1. Mn3FePd4 (P2/m): vdW-DF2 net moment 1.9 μB per atom
2. orthorhombic RhAgCu<sub>5</sub>Al (#25), sheared by +2.25% between the [010] and [001] axes: N12 density of states within about 0.2 eV of the Fermi level 0.388 states/eV per atom
3. monoclinic Sc<sub>4</sub>ZrS (#15): MACE-MPA-0 (machine-learned potential) energy of formation -0.5 eV per atom
4. rhombohedral IrIn<sub>6</sub>O<sub>12</sub> (#148): r2SCAN lattice constant a 9.511 Å, lattice constant c 8.975 Å, density 7.604 g/cm³, mean distance to the nearest neighbour 2.030 Å, shortest distance from In to its first shell of neighbours 2.079 Å, longest distance from In to its first shell of neighbours 2.274 Å